Computed values

With DFT (LDA), we obtain for the Fe-Co compound Fe3Co (Cmmm) (-0.75% [001] uniaxial strain) a maximum distance from Co to its first-shell neighbors of 2.386 Å and an average transverse strain of 0.207 %.

With DFT-PBE, we obtain for the Fe-Co-Ni compound Fe6Co5Ni (Pmmm) (-1.6% [010] uniaxial strain) a maximum distance from Co to its first-shell neighbors of 2.466 Å and an average transverse strain of 0.631 %.

With DFT-PBEsol, we obtain for ruthenium cobalt nickel silicide (RuCo2NiSi8) (Cmmm) (biaxially strained by +2% in the (001) plane) a maximum distance from Co to its first-shell neighbors of 2.357 Å and a lattice strain perpendicular to the (001) planes of -2.256 %.

Calculations on the Co-Ni-Cu compound Co4Ni3Cu (Pmmm) with DFT (LDA) yield a maximum distance from Co to its first-shell neighbors of 2.466 Å.

With DFT-PBE, we obtain for CoAs2 (Pnnm) a maximum distance from Co to its first-shell neighbors of 2.373 Å.

Calculations on the Co-Cu compound Co3Cu2 (C2/m) (biaxially strained by +1.6% in the (100) plane) with DFT-PBEsol yield a maximum distance from Co to its first-shell neighbors of 2.587 Å and a lattice strain perpendicular to the (100) planes of -1.972 %.

With DFT-PBEsol, we obtain for the Ti-Nb-Co compound Ti3NbCo12 (Cmmm) (pressurized to 5 GPa) a maximum distance from Co to its first-shell neighbors of 2.508 Å and a relative change in volume ΔV/V_0 of -1.925 %.

With DFT-PBE, we obtain for tungsten manganese cobalt phosphide (WMn3Co4P4) (Pm) (biaxially strained by +2.25% in the (100) plane) a maximum distance from Co to its first-shell neighbors of 2.761 Å and a lattice strain perpendicular to the (100) planes of -1.981 %.

With DFT-PBEsol, we obtain for the Co-Ag-Cu compound CoAg2Cu (Pmm2) (biaxially strained by -3% in the (001) plane) a maximum distance from Co to its first-shell neighbors of 2.901 Å and a lattice strain perpendicular to the (001) planes of 4.125 %.

Calculations on CdCoCl4 (C2/m) (-1.2% biaxial strain in the (100) plane) with rev-vdW-DF2 yield a maximum distance from Co to its first-shell neighbors of 2.447 Å and a lattice strain perpendicular to the (100) planes of 1.008 %.

Calculations on Fe5Co3Ni2 (Cmmm) (+2% biaxial strain in the (001) plane) with DFT-PBEsol yield a maximum distance from Co to its first-shell neighbors of 2.616 Å and a lattice strain perpendicular to the (001) planes of -3.421 %.

Calculations on palladium platinum cobalt oxide (Pd2PtCo3O6) (C2/m) (biaxially strained by -0.75% in the (010) plane) with DFT-PBEsol yield a maximum distance from Co to its first-shell neighbors of 1.887 Å and a lattice strain perpendicular to the (010) planes of 0.702 %.

Calculations on Co3NiSi8 (C2/m) (-1% uniaxial strain along [010]) with DFT-r2SCAN yield a maximum distance from Co to its first-shell neighbors of 2.313 Å and an average transverse strain of 0.319 %.

With DFT-PBEsol, we obtain for LaCoO3 (Imma) (-3% biaxial strain in the (010) plane) a maximum distance from Co to its first-shell neighbors of 1.980 Å and a lattice strain perpendicular to the (010) planes of 3.483 %.

Calculations on the Ag-Cu-Co-Sn compound Ag3CuCo2Sn2 (Amm2) (-3% [100] uniaxial strain) with DFT-PBEsol yield a maximum distance from Co to its first-shell neighbors of 2.833 Å and an average transverse strain of 0.936 %.

With DFT-PBE, we obtain for the Ti-Co-Cu compound TiCoCu2 (Pmmm) (+0.75% [100] uniaxial strain) a maximum distance from Co to its first-shell neighbors of 2.635 Å and an average transverse strain of -0.234 %.